The (01-15) surface of Li2Hf2RhPtAlSn [R3m] was studied in r²SCAN (remark: may be polar), where its surface formation energy equals 1.69 J/m2.
Y₄Zr₃O₁₂ [P1̄] was studied in diffusion Monte Carlo on cohesion (with LDA's fixed nodes, against r2SCAN), where its cohesive energy correction ΔE_coh from diffusion quantum Monte Carlo equals 0.11 eV per atom.
MnFeO₃ [R3] was studied in r²SCAN, where its magnetic moment per atom equals 0.30 Bohr magnetons per atom.
Within r2SCAN+U, CuZnV2O6 [C2/c] (remark: the magnetic order is undecided) is found to have a largest local moment of 1.50 μ_B, a saturation magnetisation μ_0M_s of 0.10 T and an energy change from FM to the most stable non-FM ordering of 0.0 meV per magnetic atom.
Na2Ni3Mn2Sn2O10 [P-1] was studied in r²SCAN, where its computed band gap equals 1.80 eV.
Within r2SCAN+U, VO [Pmmn] is found to have a D_calc of 5.55 g/cm3 and a decomposition energy ΔE_d (compound minus competing phases) of -2 meV per atom. When VO (cubic, defect NaCl type, Fm-3m) is measured, the density is 5.76 g/cm³.
Within r²SCAN, the (10-12) surface of Mn4GaGe [P-6m2] is found to have a surface formation energy of 1.32 J/m2.
Within r²SCAN, a (111̄) slab of SrCaFeNbO₆ [C2/c] (remark: may be polar) is found to have a surface formation energy of 1.23 J/m2.
Sc₄Co₂Pd₅Sn₄ [P4̄2m] was studied in r²SCAN, where its bulk modulus K equals 124 GPa.
V₈ReGe [P2/m] was studied in PBEsol, where its computed band gap equals 0.00 eV.
Within r²SCAN, ZrP2S6 [P42/m] is found to have a D_calc of 2.60 g/cm3, a decomposition energy ΔE_d (compound minus competing phases) of -15 meV per atom and an E_coh per atom of 4.15 eV per atom.
Ta₄Ni₇Ir₇Se₂ [Immm] was studied in r2SCAN+rVV10, where its cell volume per atom equals 14.6 Å³ per atom.
Within r²SCAN, NaSr₄Ru₃O₁₂ [P2₁/c] (remark: the magnetic order is undecided) is found to have a largest local moment of 1.36 μ_B, a saturation magnetisation μ_0M_s of 0.14 T and an energy change from FM to the most stable non-FM ordering of -35 meV per magnetic atom.
Within r2SCAN+U+rVV10, Sn₂VO₆ [P2₁/c] is found to have a computed lowest direct bandgap of 0.81 eV.
Ga₂B₃ [P1] was studied in r²SCAN, where its D_calc equals 4.65 g/cm3, its decomposition energy ΔE_d (compound minus competing phases) equals 57 meV per atom, its E_coh per atom equals 4.79 eV per atom and its DOS(E_F) equals 0.11 per eV per atom.
Within r²SCAN, Ni₄Pd₇Zn [P4/mmm] is found to have a magnetic moment per atom of 0.44 Bohr magnetons per atom.
Ni₁₁Ir [P3̄m1] was studied in r²SCAN, where its cell volume per atom equals 11.0 Å³ per atom.
Within r²SCAN, CuHgF₇ [C2/c] is found to have a formation energy from the elements of -1.24 eV per atom.
MoGeBi [Pnma] was studied in r2SCAN+rVV10, where its formation energy from the elements equals 0.28 eV per atom.
Ru₃O₈ [P2₁/c] was studied in r²SCAN, where its largest local moment equals 0.91 μ_B, its saturation magnetisation μ_0M_s equals 0.00 T, its spin polarization ratio at the Fermi energy (absolute value) equals 0.00 % and its energy change from FM to the most stable non-FM ordering equals -75 meV per magnetic atom.
Mn₂Fe₃Ga [P3̄m1] was studied in r²SCAN, where its D_calc equals 7.88 g/cm3, its decomposition energy ΔE_d (compound minus competing phases) equals 175 meV per atom, its E_coh per atom equals 3.81 eV per atom and its DOS(E_F) equals 0.75 per eV per atom.
Cd₂TeSe [Pmc2₁] was studied in r2SCAN+rVV10, where its bulk modulus K equals 48 GPa.
Within r2SCAN+U, VOF [P41212] is found to have a largest local moment of 1.53 μ_B, a saturation magnetisation μ_0M_s of 0.71 T and an energy change from FM to the most stable non-FM ordering of 27 meV per magnetic atom.
Within r2SCAN+U, FeMoF₇ [Imma] is found to have a formation energy from the elements of -2.63 eV per atom.